Relaxed structures from a DFT study of these cases:
- an O vacancy with added H near the interface of amorphous Al2O3 on SnO(001)
- an O vacancy near the interface of amorphous Al2O3 on SnO(001)

They can include metastable forms and reference structures, such as a clean host or a free molecule. Learned potentials proposed many of the starting structures, and made any amorphous part.

A periodic cell (Al50HO122Sn48, charge +1), relaxed in r2SCAN+rVV10:
221
Lattice="10.7281 0 0 0 10.7281 0 0 0 28.4067" pbc="T T T"
Sn 7.16 2.001 1.685
Sn 1.823 2.068 1.746
Sn 4.593 4.655 1.687
Sn 10.021 4.779 1.667
Sn 7.195 7.408 1.663
Sn 9.755 10.161 1.695
Sn 1.851 7.487 1.881
Sn 4.328 10.027 1.883
O 8.627 3.407 2.708
O 5.715 0.616 2.839
O 5.966 5.984 2.841
O 3.274 6.071 2.802
O 8.65 6.096 2.793
O 5.745 8.663 2.847
O 0.369 0.787 2.857
O 5.944 3.296 2.94
O 3.263 3.376 2.925
O 0.382 8.848 2.862
O 8.436 8.776 2.883
O 3.031 0.703 3.007
O 8.392 0.745 2.97
O 0.571 3.469 2.951
O 0.609 6.158 2.954
O 3.061 8.719 3.171
Sn 9.836 2.114 4.007
Sn 7.318 4.695 3.955
Sn 9.843 7.452 4.012
Sn 7.1 10.068 4.029
Sn 4.519 2.022 4.07
Sn 1.934 4.741 4.053
Sn 4.569 7.305 4.061
Sn 1.659 10.154 4.119
Sn 7.22 1.965 6.547
Sn 4.655 4.629 6.549
Sn 10.018 4.684 6.54
Sn 7.27 7.334 6.545
Sn 1.857 1.994 6.554
Sn 1.906 7.359 6.552
Sn 4.471 9.994 6.555
Sn 9.83 10.046 6.552
O 8.651 3.326 7.631
O 3.119 0.624 7.723
O 5.804 0.596 7.67
O 0.442 0.666 7.677
O 3.284 3.303 7.678
O 0.649 6.03 7.743
O 3.326 5.988 7.657
O 6.011 5.963 7.725
O 8.688 6.012 7.683
O 5.848 8.649 7.666
O 0.477 8.714 7.654
O 8.482 0.649 7.764
O 0.596 3.349 7.762
O 5.967 3.281 7.779
O 3.17 8.663 7.796
O 8.531 8.685 7.756
Sn 4.545 1.944 8.845
Sn 9.904 1.995 8.836
Sn 7.348 4.642 8.837
Sn 1.978 4.667 8.839
Sn 4.598 7.306 8.84
Sn 9.958 7.354 8.842
Sn 1.793 10.027 8.843
Sn 7.157 10.006 8.848
Sn 1.898 1.894 11.306
Sn 10.077 4.542 11.325
Sn 4.769 4.565 11.337
Sn 2.038 7.272 11.31
Sn 9.854 10.002 11.348
Sn 7.248 1.903 11.389
Sn 7.308 7.28 11.367
Sn 4.525 9.946 11.364
O 3.365 3.209 12.373
O 3.437 5.917 12.429
O 0.532 8.623 12.415
O 0.455 0.578 12.465
O 3.131 0.556 12.512
O 5.818 0.554 12.522
O 8.704 3.245 12.454
O 0.761 5.944 12.506
O 8.795 5.929 12.474
O 5.919 8.612 12.488
O 8.487 0.549 12.579
O 0.668 3.248 12.558
O 6.021 3.239 12.649
O 6.114 5.92 12.57
O 3.226 8.594 12.598
O 8.606 8.586 12.649
Sn 10.062 7.258 13.454
Sn 2.104 4.539 13.586
Sn 1.826 9.976 13.644
Sn 4.55 1.898 13.687
Sn 9.964 1.928 13.691
Sn 7.415 4.569 13.705
Sn 4.656 7.242 13.68
Sn 7.176 9.96 13.704
O 10.682 4.711 15.631
Al 10.634 6.671 16
O 1.746 6.362 16.276
H 3.231 8.861 16.4
Al 1.489 4.622 16.633
O 0.307 8.291 16.791
O 9.048 6.112 16.902
Al 9.593 4.409 17.001
O 2.665 3.568 17.221
O 8.911 0.018 17.305
O 0.594 1.62 17.265
Al 2.234 7.711 17.338
O 8.676 2.973 17.466
O 5.838 3.925 17.634
Al 3.882 9.884 17.576
Al 9.876 9.262 17.666
Al 9.726 1.517 17.84
Al 2.185 2.037 17.824
O 3.422 0.766 17.86
O 8.267 8.509 17.936
O 5.585 9.393 17.945
O 0.259 4.654 18.094
Al 7.337 10.184 18.137
Al 7.036 2.882 18.294
Al 8.261 6.802 18.322
O 3.918 7.075 18.288
O 6.684 1.169 18.629
O 6.562 6.539 18.679
O 1.524 7.024 18.81
O 2.657 9.333 18.798
Al 5.41 7.851 18.874
Al 5.81 4.932 19.03
O 10.572 9.388 19.301
Al 0.338 5.816 19.443
O 9.511 1.281 19.558
Al 3.085 6.177 19.64
O 9.301 6.155 19.601
O 2.092 1.878 19.674
Al 2.851 0.225 19.811
O 7.117 3.971 19.787
O 7.593 10.066 19.939
Al 1.373 8.519 19.977
O 1.799 4.981 20.247
O 4.505 5.221 20.237
Al 6.341 0.722 20.405
Al 9.392 10.001 20.499
O 4.455 0.499 20.577
O 5.574 8.314 20.609
Al 2 3.261 20.796
O 0.375 7.238 20.876
O 2.891 7.362 20.991
Al 9.914 1.979 21.064
O 1.868 9.922 21.061
O 8.791 8.415 21.337
O 6.148 2.234 21.352
Al 9.294 6.633 21.396
Al 7.083 8.943 21.514
O 0.508 2.987 21.62
Al 7.185 3.795 21.588
O 3.535 3.148 21.677
O 9.974 0.347 21.811
O 8.776 3.075 21.843
Al 4.533 1.721 21.914
O 7.746 5.739 21.876
Al 4.368 7.878 21.872
Al 4.246 4.797 22.147
Al 1.363 6.348 22.105
O 6.733 10.624 22.064
O 10.465 5.498 22.357
O 4.879 6.42 22.642
Al 2.021 9.408 22.747
O 2.549 5.215 22.867
O 3.781 9.158 22.936
Al 10.024 3.823 22.958
O 5.904 4.257 22.954
Al 6.604 6.267 23.121
O 6.726 8.169 23.061
O 1.424 7.774 23.243
Al 10.4 0.499 23.546
O 4.267 1.026 23.504
Al 7.277 0.538 23.587
O 1.27 10.545 23.815
O 10.378 2.217 23.925
O 7.18 2.203 24.077
O 8.836 10.59 24.087
O 8.998 4.33 24.339
Al 4.567 9.895 24.352
Al 5.751 3.273 24.649
O 3.892 3.592 24.611
Al 2.56 4.752 24.609
O 7.036 6.55 24.815
O 6.308 10.323 24.791
Al 6.818 8.36 24.885
Al 1.352 7.376 24.958
Al 3.624 1.752 25.066
O 0.959 4.227 25.138
O 5.025 8.324 25.237
Al 8.28 2.904 25.412
O 2.792 6.355 25.405
O 10.568 6.65 25.458
Al 0.384 2.473 25.564
O 3.502 10.548 25.612
O 1.988 1.765 25.684
Al 9.973 4.959 25.697
O 5.19 1.955 25.849
O 1.334 8.845 25.821
Al 1.586 10.657 25.818
O 10.584 0.501 25.928
O 6.868 3.947 25.87
Al 8.985 10.512 25.883
O 8.359 8.779 26.002
Al 6.96 5.629 26.329
Al 4.216 7.136 26.302
Al 6.22 0.672 26.4
O 7.923 1.119 26.369
O 9.752 3.25 26.439
Al 9.487 7.477 26.677
O 8.662 5.897 26.84
O 5.449 6.151 26.975
O 3.331 8.18 27.429
Al 3.79 9.933 27.399
Al 1.501 8.624 27.628
O 5.446 10.418 27.551
O 2.037 10.35 27.683
O 10.575 8.081 27.883

A periodic cell (Al50HO122Sn48, charge -1), relaxed in r2SCAN+rVV10:
221
Lattice="10.7281 0 0 0 10.7281 0 0 0 28.4067" pbc="T T T"
Sn 7.207 2.039 1.711
Sn 4.644 4.752 1.719
Sn 10.068 4.785 1.693
Sn 7.231 7.442 1.69
Sn 9.792 10.165 1.727
Sn 1.869 2.118 1.777
Sn 1.877 7.546 1.903
Sn 4.354 10.122 1.88
O 8.683 3.406 2.743
O 8.694 6.096 2.797
O 3.321 6.169 2.835
O 5.773 8.745 2.826
O 5.749 0.698 2.87
O 0.411 0.803 2.855
O 6 3.376 2.933
O 3.315 3.469 2.923
O 6.011 6.064 2.906
O 8.464 8.772 2.922
O 0.406 8.862 2.912
O 8.432 0.744 2.979
O 0.625 3.484 2.993
O 0.653 6.172 2.955
O 3.071 0.797 3.055
O 3.085 8.813 3.164
Sn 9.885 2.12 4.04
Sn 7.367 4.734 3.992
Sn 9.877 7.455 4.048
Sn 4.565 2.112 4.098
Sn 1.979 4.796 4.085
Sn 4.605 7.41 4.09
Sn 7.125 10.102 4.055
Sn 1.702 10.208 4.156
Sn 7.277 2.002 6.609
Sn 1.917 2.057 6.617
Sn 10.077 4.67 6.587
Sn 4.72 4.773 6.601
Sn 1.966 7.435 6.601
Sn 7.322 7.381 6.6
Sn 9.883 10.037 6.621
Sn 4.527 10.144 6.617
O 5.909 8.77 7.634
O 0.5 0.667 7.7
O 8.718 3.299 7.675
O 3.343 3.445 7.658
O 0.709 6.036 7.731
O 8.748 5.993 7.695
O 3.393 6.139 7.724
O 0.532 8.716 7.724
O 8.532 0.626 7.795
O 5.852 0.718 7.781
O 3.176 0.768 7.827
O 0.654 3.352 7.824
O 6.035 3.405 7.754
O 6.073 6.084 7.826
O 8.59 8.663 7.82
O 3.224 8.81 7.781
Sn 9.965 1.987 8.905
Sn 4.601 2.108 8.917
Sn 2.034 4.742 8.892
Sn 7.411 4.687 8.899
Sn 10.016 7.339 8.897
Sn 4.661 7.457 8.905
Sn 7.209 10.042 8.925
Sn 1.852 10.092 8.922
Sn 10.185 4.434 11.414
Sn 4.838 4.749 11.408
Sn 2.168 7.369 11.43
Sn 2.073 1.96 11.521
Sn 7.345 7.344 11.468
Sn 9.945 9.978 11.46
Sn 7.239 1.924 11.592
Sn 4.627 10.231 11.685
O 3.294 3.564 12.17
O 8.811 3.117 12.522
O 6.2 3.544 12.485
O 8.887 5.821 12.474
O 0.872 5.881 12.492
O 0.631 8.553 12.487
O 0.529 0.497 12.601
O 3.567 6.166 12.617
O 6.018 8.803 12.562
O 8.57 0.453 12.672
O 0.736 3.175 12.715
O 8.709 8.494 12.681
O 3.307 8.832 12.689
O 6.234 6.166 12.826
O 5.935 0.7 13.045
O 3.194 0.79 12.992
Sn 10.154 7.16 13.468
Sn 2.251 4.59 13.642
Sn 7.476 4.612 13.75
Sn 10.034 1.869 13.8
Sn 4.773 7.442 13.853
Sn 7.333 9.94 13.902
Sn 1.863 9.998 13.859
Sn 4.591 1.61 14.495
O 10.72 4.727 15.596
Al 10.678 6.703 16.022
O 1.753 6.405 16.353
H 3.273 8.829 16.401
Al 1.509 4.645 16.621
O 0.231 8.327 16.749
Al 4.279 10.278 16.706
Al 9.582 4.406 16.913
O 9.049 6.11 16.871
O 8.851 0.025 17.234
O 0.547 1.558 17.184
O 2.622 3.498 17.181
O 8.621 2.988 17.353
Al 2.295 7.847 17.431
O 5.803 3.947 17.58
Al 9.812 9.276 17.608
Al 9.669 1.53 17.738
O 3.351 0.624 17.776
Al 2.137 1.952 17.756
O 5.606 9.431 17.801
O 8.223 8.501 17.881
Al 7.293 10.176 18.045
O 0.216 4.577 18.059
Al 7.006 2.898 18.231
Al 8.214 6.798 18.267
O 3.876 7.04 18.306
O 6.637 1.183 18.551
O 6.502 6.575 18.634
O 2.386 9.219 18.731
O 1.455 6.949 18.801
Al 5.33 7.926 18.753
Al 5.756 4.959 18.977
O 10.424 9.367 19.277
O 9.407 1.377 19.445
Al 0.279 5.748 19.389
Al 2.864 0.054 19.546
O 2.068 1.773 19.59
Al 3.009 6.133 19.605
O 9.242 6.116 19.556
O 7.057 3.971 19.739
Al 1.218 8.507 19.912
O 7.516 10.05 19.871
O 1.73 4.908 20.227
O 4.439 5.154 20.198
Al 6.272 0.694 20.302
O 4.413 0.419 20.467
O 5.479 8.297 20.543
Al 9.266 9.908 20.476
Al 1.94 3.157 20.701
O 0.285 7.215 20.867
Al 9.832 1.958 20.965
O 2.818 7.229 21.02
O 1.804 9.847 21.02
O 6.071 2.187 21.282
Al 9.245 6.583 21.346
O 8.676 8.359 21.3
Al 7.116 3.747 21.525
Al 6.969 8.9 21.45
O 0.45 2.908 21.558
O 3.458 3.075 21.627
O 9.866 0.322 21.714
Al 4.446 1.631 21.809
O 8.708 3.033 21.803
O 7.699 5.689 21.843
Al 4.298 7.805 21.812
Al 1.336 6.299 22.038
O 6.673 10.584 22.006
Al 4.176 4.736 22.075
O 10.423 5.436 22.31
O 4.834 6.356 22.594
Al 1.962 9.337 22.679
O 2.499 5.153 22.847
Al 9.976 3.769 22.892
O 5.846 4.194 22.905
O 3.725 9.083 22.894
O 6.646 8.127 23.011
Al 6.549 6.22 23.067
O 1.37 7.71 23.217
Al 10.353 0.461 23.425
O 4.216 0.959 23.43
Al 7.241 0.487 23.517
O 1.19 10.471 23.764
O 10.337 2.161 23.881
O 7.143 2.146 24.026
O 8.809 10.552 24.03
O 8.969 4.274 24.297
Al 4.525 9.841 24.277
Al 5.705 3.217 24.576
O 3.845 3.531 24.577
Al 2.517 4.694 24.572
O 6.273 10.268 24.728
O 7.001 6.505 24.761
Al 6.773 8.312 24.829
Al 1.315 7.318 24.919
Al 3.58 1.694 24.99
O 0.927 4.164 25.137
O 4.986 8.28 25.204
Al 8.237 2.855 25.353
O 2.754 6.298 25.381
O 10.535 6.59 25.431
Al 0.335 2.402 25.526
O 3.457 10.486 25.543
O 1.947 1.698 25.614
Al 9.945 4.896 25.655
O 5.149 1.888 25.778
O 6.819 3.895 25.808
O 1.294 8.787 25.792
Al 8.956 10.467 25.824
Al 1.535 10.598 25.754
O 10.547 0.456 25.938
O 8.332 8.73 25.95
Al 6.181 0.61 26.327
O 7.88 1.061 26.318
Al 6.922 5.577 26.269
Al 4.179 7.087 26.261
O 9.701 3.189 26.397
Al 9.455 7.423 26.639
O 8.618 5.846 26.799
O 5.418 6.104 26.927
Al 3.753 9.886 27.317
O 3.302 8.133 27.4
O 5.405 10.367 27.49
Al 1.466 8.584 27.598
O 2.015 10.306 27.634
O 10.547 8.016 27.853

A periodic cell (Al50HO122Sn48, net moment 1 μB), relaxed in r2SCAN+rVV10:
221
Lattice="10.7281 0 0 0 10.7281 0 0 0 28.4067" pbc="T T T"
Sn 7.208 2.032 1.705
Sn 4.637 4.694 1.712
Sn 10.066 4.811 1.69
Sn 7.226 7.438 1.687
Sn 9.797 10.186 1.721
Sn 1.871 2.098 1.774
Sn 1.874 7.523 1.906
Sn 4.358 10.061 1.885
O 8.679 3.436 2.733
O 5.756 0.651 2.848
O 3.309 6.109 2.82
O 8.686 6.125 2.808
O 0.413 0.818 2.877
O 3.315 3.414 2.949
O 6.002 6.018 2.876
O 5.774 8.698 2.868
O 8.463 8.801 2.907
O 0.409 8.878 2.903
O 3.074 0.741 3.039
O 8.437 0.773 2.992
O 5.998 3.33 2.96
O 0.625 3.498 2.976
O 0.641 6.186 2.987
O 3.084 8.753 3.194
Sn 9.883 2.143 4.032
Sn 7.362 4.727 3.981
Sn 9.871 7.48 4.043
Sn 7.131 10.101 4.049
Sn 4.569 2.055 4.092
Sn 1.979 4.776 4.081
Sn 4.598 7.347 4.086
Sn 1.702 10.189 4.151
Sn 1.909 2.048 6.597
Sn 7.271 2.011 6.59
Sn 4.708 4.687 6.591
Sn 10.072 4.728 6.58
Sn 1.954 7.414 6.594
Sn 7.315 7.381 6.585
Sn 4.518 10.054 6.597
Sn 9.877 10.091 6.595
O 0.491 0.716 7.708
O 5.852 0.651 7.714
O 3.338 3.365 7.71
O 8.706 3.367 7.663
O 3.377 6.051 7.691
O 8.74 6.055 7.711
O 5.894 8.704 7.694
O 0.523 8.763 7.696
O 3.169 0.686 7.766
O 8.531 0.689 7.801
O 6.023 3.336 7.81
O 0.653 3.398 7.803
O 6.061 6.016 7.771
O 0.699 6.078 7.776
O 3.215 8.725 7.828
O 8.576 8.726 7.792
Sn 4.597 2.006 8.894
Sn 9.956 2.041 8.882
Sn 2.032 4.724 8.884
Sn 7.401 4.69 8.881
Sn 4.646 7.368 8.887
Sn 10.004 7.399 8.885
Sn 1.842 10.084 8.892
Sn 7.205 10.053 8.895
Sn 1.963 1.963 11.382
Sn 4.829 4.646 11.393
Sn 10.144 4.596 11.361
Sn 2.108 7.367 11.374
Sn 7.363 7.351 11.416
Sn 9.921 10.062 11.407
Sn 7.292 1.956 11.453
Sn 4.581 10.037 11.472
O 3.418 3.304 12.4
O 0.51 0.642 12.524
O 8.761 3.295 12.473
O 0.827 6.006 12.516
O 3.509 6.018 12.476
O 8.861 5.977 12.488
O 0.602 8.687 12.465
O 5.982 8.688 12.548
O 5.873 0.634 12.638
O 8.544 0.601 12.618
O 3.187 0.653 12.618
O 0.723 3.312 12.608
O 6.184 5.996 12.624
O 6.086 3.322 12.681
O 8.673 8.632 12.665
O 3.288 8.686 12.684
Sn 10.123 7.31 13.492
Sn 2.164 4.627 13.633
Sn 10.015 1.992 13.738
Sn 7.485 4.635 13.737
Sn 4.6 1.991 13.792
Sn 4.723 7.324 13.761
Sn 1.889 10.05 13.752
Sn 7.243 10.018 13.787
O 10.722 4.772 15.599
Al 10.684 6.733 16.044
O 1.763 6.422 16.358
H 3.298 8.824 16.403
Al 1.5 4.669 16.663
O 0.265 8.351 16.78
Al 9.579 4.434 16.918
O 9.056 6.142 16.883
Al 4.275 10.184 16.892
O 0.575 1.569 17.156
O 2.629 3.522 17.18
O 8.883 0.035 17.269
O 8.626 3.002 17.305
Al 2.295 7.842 17.459
O 5.835 3.933 17.605
Al 9.699 1.564 17.727
Al 9.845 9.293 17.656
O 3.375 0.645 17.798
Al 2.156 1.969 17.757
O 8.253 8.513 17.923
O 5.635 9.408 17.884
O 0.215 4.602 18.063
Al 7.335 10.185 18.106
Al 7.044 2.885 18.258
Al 8.23 6.805 18.299
O 3.886 7.044 18.328
O 6.656 1.168 18.587
O 6.523 6.56 18.666
O 2.417 9.232 18.742
O 1.467 6.95 18.82
Al 5.349 7.893 18.817
Al 5.782 4.935 19.009
O 10.454 9.368 19.325
O 9.42 1.528 19.42
Al 0.289 5.752 19.42
Al 2.862 0.071 19.597
O 2.072 1.782 19.595
Al 3.026 6.121 19.629
O 9.25 6.109 19.582
O 7.082 3.953 19.769
Al 1.262 8.493 19.948
O 7.567 10.056 19.924
O 1.742 4.899 20.232
O 4.457 5.152 20.22
Al 6.292 0.691 20.347
O 4.423 0.423 20.493
O 5.495 8.286 20.587
Al 9.292 9.831 20.551
Al 1.946 3.154 20.728
O 0.296 7.204 20.886
Al 9.838 1.975 20.976
O 2.825 7.24 21.029
O 1.83 9.85 21.043
O 6.085 2.183 21.32
Al 9.245 6.55 21.382
O 8.679 8.322 21.356
Al 6.974 8.889 21.505
O 0.465 2.902 21.594
O 3.469 3.071 21.645
Al 7.13 3.74 21.562
O 9.873 0.325 21.709
Al 4.458 1.631 21.843
O 8.719 3.028 21.845
Al 4.302 7.8 21.849
O 7.697 5.675 21.873
O 6.668 10.573 22.043
Al 4.184 4.726 22.107
Al 1.336 6.297 22.073
O 10.429 5.427 22.336
O 4.832 6.348 22.624
Al 1.973 9.343 22.711
Al 9.986 3.759 22.933
O 5.852 4.192 22.937
O 2.501 5.149 22.864
O 3.732 9.081 22.925
Al 6.548 6.202 23.106
O 6.644 8.113 23.052
O 1.376 7.713 23.238
Al 10.354 0.467 23.432
O 4.219 0.955 23.458
Al 7.239 0.488 23.551
O 1.188 10.476 23.78
O 10.338 2.157 23.911
O 8.815 10.552 24.043
O 7.143 2.147 24.057
O 8.97 4.273 24.328
Al 4.531 9.837 24.31
Al 5.707 3.215 24.612
O 3.847 3.529 24.597
Al 2.517 4.69 24.594
O 6.996 6.494 24.798
O 6.276 10.265 24.761
Al 1.317 7.318 24.944
Al 6.775 8.303 24.867
Al 3.581 1.692 25.017
O 0.924 4.16 25.153
O 4.987 8.277 25.239
Al 8.239 2.853 25.386
O 2.756 6.295 25.4
O 10.538 6.588 25.458
O 1.948 1.697 25.642
Al 0.335 2.397 25.556
O 3.455 10.482 25.568
Al 9.946 4.894 25.685
O 5.147 1.885 25.808
O 6.821 3.89 25.845
O 1.289 8.789 25.811
Al 8.961 10.465 25.842
Al 1.534 10.6 25.781
O 10.548 0.456 25.968
O 8.334 8.729 25.972
O 7.883 1.057 26.341
Al 6.923 5.572 26.309
Al 4.178 7.078 26.29
Al 6.183 0.609 26.359
O 9.704 3.189 26.429
Al 9.456 7.423 26.664
O 8.621 5.846 26.832
O 5.417 6.1 26.966
Al 3.753 9.878 27.336
O 3.294 8.126 27.42
O 5.401 10.37 27.523
Al 1.463 8.583 27.616
O 2.016 10.303 27.662
O 10.543 8.023 27.881

A periodic cell (Al50HO122Sn48, charge -1), relaxed in r2SCAN+rVV10:
221
Lattice="10.7281 0 0 0 10.7281 0 0 0 28.4067" pbc="T T T"
Sn 9.858 4.844 1.743
Sn 7.098 7.487 1.738
Sn 7.023 2.103 1.754
Sn 1.678 2.173 1.797
Sn 4.445 4.772 1.762
Sn 9.655 10.235 1.754
Sn 1.756 7.576 1.935
Sn 4.249 10.146 1.945
O 8.457 3.475 2.792
O 5.606 0.73 2.909
O 0.252 0.862 2.903
O 5.837 6.093 2.894
O 0.486 6.233 2.943
O 3.147 6.186 2.883
O 8.521 6.163 2.879
O 5.664 8.775 2.876
O 8.359 8.848 2.936
O 0.308 8.918 2.893
O 2.921 0.802 3.001
O 8.283 0.808 2.972
O 5.774 3.409 2.971
O 0.405 3.543 2.998
O 3.094 3.484 2.96
O 2.99 8.843 3.165
Sn 4.368 2.138 4.14
Sn 9.698 2.181 4.087
Sn 1.771 4.832 4.129
Sn 7.158 4.787 4.054
Sn 4.459 7.43 4.139
Sn 9.743 7.53 4.088
Sn 7.007 10.16 4.103
Sn 1.561 10.252 4.172
Sn 1.795 2.01 6.541
Sn 7.156 1.989 6.534
Sn 4.57 4.668 6.546
Sn 9.934 4.682 6.538
Sn 7.203 7.348 6.54
Sn 1.837 7.365 6.543
Sn 4.423 10.032 6.54
Sn 9.781 10.042 6.536
O 8.567 3.328 7.642
O 0.421 8.708 7.648
O 5.793 8.686 7.648
O 5.752 0.638 7.666
O 0.391 0.662 7.658
O 3.068 0.653 7.709
O 8.433 0.65 7.72
O 0.515 3.342 7.74
O 3.203 3.333 7.661
O 5.886 3.322 7.739
O 0.56 6.025 7.718
O 3.238 6.017 7.668
O 5.922 6.002 7.716
O 8.6 6.014 7.674
O 8.476 8.692 7.736
O 3.115 8.696 7.752
Sn 9.837 1.986 8.84
Sn 7.255 4.661 8.848
Sn 4.522 7.35 8.846
Sn 9.881 7.358 8.849
Sn 1.739 10.042 8.842
Sn 7.102 10.033 8.846
Sn 4.476 1.982 8.852
Sn 1.886 4.673 8.853
Sn 1.959 1.785 11.202
Sn 7.302 1.824 11.239
Sn 10.081 4.415 11.188
Sn 4.748 4.495 11.211
Sn 2.034 7.157 11.181
Sn 7.28 7.2 11.205
Sn 4.573 9.89 11.229
Sn 9.923 9.91 11.191
O 3.377 3.139 12.328
O 8.749 5.825 12.326
O 0.544 8.502 12.333
O 0.532 0.45 12.38
O 5.898 0.504 12.417
O 8.566 0.455 12.445
O 0.687 3.125 12.448
O 8.73 3.146 12.393
O 0.72 5.819 12.426
O 3.391 5.823 12.382
O 3.238 8.509 12.441
O 5.927 8.565 12.39
O 3.207 0.472 12.47
O 6.047 3.194 12.479
O 6.07 5.881 12.468
O 8.605 8.49 12.505
Sn 10.02 7.153 13.287
Sn 2.086 4.431 13.479
Sn 1.88 9.856 13.535
Sn 4.625 1.833 13.593
Sn 9.996 1.804 13.577
Sn 7.403 4.499 13.567
Sn 4.65 7.191 13.562
Sn 7.23 9.886 13.569
O 10.553 4.592 15.585
Al 10.457 6.535 15.813
O 1.584 6.291 16.091
Al 1.447 4.533 16.45
H 3.102 8.746 16.538
O 0.174 8.236 16.681
O 8.993 6.06 16.887
Al 9.581 4.374 17.034
Al 1.893 7.705 17.033
O 2.625 3.523 17.109
O 8.906 0.029 17.323
O 3.508 0.737 17.275
O 0.622 1.548 17.303
Al 2.292 1.925 17.649
O 8.695 2.948 17.552
Al 9.873 9.275 17.641
Al 3.914 9.877 17.606
O 5.859 3.963 17.706
Al 9.758 1.498 17.865
O 0.301 4.69 18.027
O 8.301 8.512 17.961
O 5.643 9.411 17.982
Al 7.351 10.204 18.163
Al 7.044 2.9 18.349
Al 8.351 6.808 18.339
O 4.173 7.004 18.401
O 6.715 1.188 18.701
O 1.656 7.134 18.697
O 6.71 6.564 18.823
Al 5.552 7.884 18.942
O 2.845 9.529 18.984
Al 5.875 4.997 19.083
O 10.668 9.396 19.247
Al 0.475 5.859 19.354
O 9.585 1.213 19.593
O 2.318 1.832 19.569
Al 3.233 6.213 19.631
O 9.434 6.172 19.581
O 7.18 3.993 19.827
Al 1.497 8.558 19.949
O 7.67 10.075 19.962
Al 2.906 0.215 20.077
O 1.932 5.004 20.133
O 4.6 5.215 20.331
Al 6.431 0.73 20.47
Al 9.501 10.053 20.468
O 4.543 0.523 20.684
Al 2.135 3.265 20.659
O 5.684 8.365 20.678
O 0.516 7.237 20.82
O 2.984 7.384 21.003
Al 10.01 1.983 21.067
O 1.862 9.92 21.171
O 8.922 8.433 21.325
O 6.255 2.251 21.408
Al 9.412 6.645 21.366
O 0.634 2.996 21.485
Al 7.215 8.963 21.543
Al 7.285 3.82 21.614
O 3.601 3.163 21.675
O 10.071 0.361 21.835
O 8.887 3.096 21.846
O 7.861 5.76 21.895
Al 4.458 7.903 21.9
Al 4.636 1.782 21.977
Al 1.47 6.377 22.096
O 6.856 10.641 22.102
Al 4.338 4.825 22.161
O 10.581 5.515 22.34
O 4.983 6.454 22.681
Al 2.086 9.392 22.832
O 2.647 5.247 22.872
Al 10.132 3.852 22.951
O 5.995 4.278 22.976
O 3.855 9.176 22.978
Al 6.715 6.299 23.14
O 6.872 8.191 23.092
O 1.486 7.767 23.273
O 4.361 1.06 23.549
Al 10.504 0.528 23.57
Al 7.368 0.561 23.628
O 10.557 2.261 23.88
O 1.363 10.563 23.867
O 7.27 2.231 24.1
O 8.935 10.64 24.119
O 9.096 4.338 24.334
Al 4.647 9.914 24.406
O 3.983 3.616 24.631
Al 2.655 4.782 24.619
Al 5.836 3.301 24.675
O 7.123 6.567 24.84
O 6.393 10.348 24.818
Al 6.906 8.381 24.911
Al 1.43 7.387 24.998
Al 3.718 1.768 25.116
O 1.052 4.265 25.15
O 5.112 8.338 25.251
Al 8.356 2.926 25.443
O 2.878 6.379 25.426
O 10.637 6.672 25.465
Al 0.487 2.506 25.562
O 2.083 1.799 25.72
Al 10.052 4.981 25.702
O 3.594 10.585 25.661
O 1.438 8.861 25.846
O 10.673 0.546 25.926
O 5.288 1.986 25.886
O 6.957 3.975 25.888
Al 9.08 10.54 25.919
Al 1.681 10.68 25.867
O 8.436 8.807 26.005
Al 4.293 7.173 26.34
Al 6.307 0.695 26.446
O 8.009 1.149 26.389
O 9.843 3.267 26.429
Al 7.035 5.654 26.358
Al 9.551 7.499 26.685
O 8.742 5.912 26.842
O 5.519 6.164 26.981
O 3.414 8.212 27.47
Al 3.87 9.97 27.515
O 5.545 10.409 27.565
Al 1.571 8.648 27.684
O 2.096 10.381 27.702
O 10.625 8.14 27.862
